| formula | space group | system | method | remark | result | expt. |
|---|---|---|---|---|---|---|
| Ba2MoO4 | I4/mmm, tetragonal | - | DFT-r2SCAN | - | formation energy per atom -2.71 eV atom⁻¹ | - |
| CNI | R3m, rhombohedral | - | HSE06+D3 | with a line 95% as strong at 461 cm⁻¹ | HSE06 Raman shift of the most intense line 2280 1/cm | - |
| HgGaSbTe | R3m | - | r2SCAN+rVV10 | - | phonon MFP at 50% of cumulative κ_L at room temperature from the Boltzmann transport equation with r2SCAN 14.2 nm; proportion of heat-carrying phonon scattering due to four-phonon interactions in an r2SCAN BTE calculation at room temperature 29.8 %; fraction of lattice thermal conductivity κ_L retained in 50 nm grains at room temperature in r2SCAN with van der Waals interactions 68.4 % | - |
| CuPdS2 | P21/c | - | DFT-r2SCAN | - | rigidity modulus 29 GPa; elastic modulus (E) 78 GPa | - |
| Mg4HgS5 | Cmc21 | - | DD-r2SCANH with spin-orbit coupling | - | calculated energy gap 4.15 eV | - |
| Rb2Zn3SiP4 | Ibam | - | r2SCAN+rVV10 | - | calculated min. direct gap 1.14 eV | - |
| Ca3SiO5 | P6_3mc, hexagonal | - | DD-RSH-CAM | - | calculated minimum direct energy gap less the fundamental gap with the dielectric-dependent range-separated hybrid DD-RSH-CAM 0.00 eV | - |
| Hf4NiIr (100) surface | I422, tetragonal | - | DFT-r2SCAN | - | γ_surf 2.05 J/m2 | - |
| YMg2Cr3S8 | R-3m, rhombohedral | - | DFT-HSE06 | - | calculated min. direct gap 2.73 eV | - |
| V2Mn3Al | P-3m1, trigonal | - | DFT-r2SCAN | - | intermediate principal plasma energy normalized to the largest 1; fraction of incident solar radiation absorbed by a flat surface 48 %; visible light transmission (VLT) at 10 nm film thickness 20 %; plasmonic quality factor −ε_1/ε_2 at 633 nm 0.00; reflectance R at λ = 633 nm 50 %; variation of reflectance R with polarisation at 633 nm 2 points | - |
| CaGeTe2 | R-3m, rhombohedral | temperature: 300 | Boltzmann equation in r2SCAN | - | average relative linewidth ⟨Γ/ω⟩ at room temperature from the r2SCAN phonon Boltzmann equation 26.40 % | - |
| Cu2AlBSe4 | I-4, tetragonal | - | r2SCAN+rVV10 | - | phonon thermal conductivity κ_ph in the direction where it is highest, from the Boltzmann equation with r2SCAN at room temperature 5.80 W/(m K) | - |
| Be2SnSiAs4 | I-4 | - | DFT-r2SCAN | - | formation energy per atom -0.26 eV atom⁻¹ | - |
| LuSc(BO3)2 | R-3, rhombohedral | - | DFT-r2SCAN | - | rigidity modulus 77 GPa; elastic modulus (E) 201 GPa | - |
| CuZnAuSiTe4 (102) surface | I-4, tetragonal | - | r2SCAN+rVV10 | - | γ_surf 0.40 J/m2 | - |
| Ba4TiSn3Si12O36 | P312, trigonal | - | DFT-r2SCAN | - | bulk elastic modulus 119 GPa | - |
| CaCd2Se3 | Imm2, orthorhombic | - | r2SCAN+rVV10 | - | bulk elastic modulus 47 GPa | - |
| Ti3NbN4 | Pm-3m, cubic | - | DFT-r2SCAN | - | formation energy per atom -1.73 eV atom⁻¹ | - |
| B2 FeCo | Pm-3m, cubic | - | DFT-r2SCAN | - | maximum local magnetic moment 3.10 Bohr magnetons; saturation magnetization 2.46 T; absolute spin polarisation at the Fermi level 18 %; magnetic energy difference ΔE = E_other − E_FM (lowest-energy other order) 338 meV per magnetic atom | ordered moment = 3 μB (B2, for Fe, ordered alloy, approximate value, polarised neutron diffraction), saturation magnetisation = 2.433 T (wairauite) |
| NaScSi2O6 pyroxene | - | - | DFT-HSE06 | - | κ_L along the highest-κ_L direction (BTE, HSE06, 300 K) 6.45 W/(m K) | - |
| FeAs4 | C2/m, monoclinic | - | DFT-r2SCAN | - | rigidity modulus 84 GPa; elastic modulus (E) 200 GPa | - |
| Na2SiO3 | Cmc2_1, orthorhombic | - | DFT-r2SCAN | - | bulk elastic modulus 69 GPa | - |
| Hf2Zr2N3 | C2/m | - | Ziman's formula (on r2SCAN's electron-phonon coupling, with PBEsol's spin-orbit correction) | - | (1/ρ)(dρ/dT) of the phonon-limited resistivity at room temperature in r2SCAN with any SOC correction 0.422 % per K | - |
| Ca2CoTeO6 | P21/c | - | r2SCAN+U | - | ρ 5.11 g/cm3; energy above the convex hull of competing phases -16 meV per atom | - |
| ZrTa2N4 | C2/m, monoclinic | - | the RPA on formation and cohesion (on r2SCAN's orbitals) | from hcp Zr | energy of formation from the elements within the RPA -1.27 eV atom⁻¹ | - |
| Zr3Te2 | I4/mmm, tetragonal | - | r2SCAN+D4 | - | V/N 26.0 Å³ per atom | - |
| delafossite CuAlO2 | R-3m, rhombohedral | temperature: 300, carriers: electrons, doping: 19 | DFT-r2SCAN | - | effective polar phonon energy 81 meV; longitudinal modulus used as AMSET input 304 GPa | - |
| Th5As4Te | R-3m, rhombohedral | spin-orbit: if heavy | the Boltzmann equation for a metal (on r2SCAN's electron-phonon coupling, with PBEsol's spin-orbit correction) | - | resistivity due to electron-phonon scattering at room temperature 36.87 μΩ cm; r2SCAN electron-phonon resistivity at room temperature in the lowest-resistivity direction, including any SOC correction 31.48 μΩ cm; resistivity along the most resistive direction divided by that along the least resistive (r²SCAN, any spin-orbit correction included) 1.78; conduction-electron mean free path at room temperature calculated with r2SCAN plus any correction for spin-orbit interaction 5.9 nm; electron Drude lifetime τ_D at room temperature from r2SCAN, with spin–orbit correction if any 10.5 fs; 300 K resistivity of 8-nm-wide square nanowires from r2SCAN, corrected for spin-orbit interaction where applicable 52.0 μΩ cm | - |
| TiNiSb | F-43m, cubic | - | r2SCAN, Reuss's bound at 300 K | - | B_R (300 K, r2SCAN) 123.5 GPa | - |
| Sc6MoO12 | R-3 | - | Boltzmann equation in r2SCAN | - | fractional contribution of intermode tunnelling to κ_ph at room temperature from the phonon Boltzmann equation in r2SCAN 18.37 %; max-to-min anisotropy ratio of the phonon thermal conductivity at room temperature from r²SCAN BTE calculations 1.40; r2SCAN BTE phonon thermal conductivity κ_ph in the direction of poorest heat conduction at room temperature 4.43 W/(m K); average relative linewidth ⟨Γ/ω⟩ at room temperature from the r2SCAN phonon Boltzmann equation 3.35 %; average lattice thermal conductivity at room temperature from the Boltzmann transport equation with r2SCAN 5.01 W/(m K); mean phonon thermal conductivity κ_ph at room temperature and 20 nm grain size calculated with the r2SCAN functional 2.7 W/(m K) | - |
| LuAsO4 | I41/amd | - | DFT-r2SCAN | - | clamped-ion dielectric permittivity ε(∞) 3.42; frequency of the lowest Γ-point optical mode 97 1/cm; wavenumber of the highest vibrational mode at the Brillouin zone center with TO–LO splitting 937 1/cm | - |
| Fe7Ga | I4/mmm, tetragonal | - | DFT-r2SCAN | - | magnetic moment per atom 2.23 μB/atom | - |